| Formula | Symmetry | Method | Density of states within about 0.2 eV of the Fermi level [states/eV per atom] | Mean Fermi velocity [10⁵ m/s] |
|---|---|---|---|---|
| TiRuRhGe | F$\bar{4}$3m, no. 216 | r²SCAN | 1.237 | 1.759 |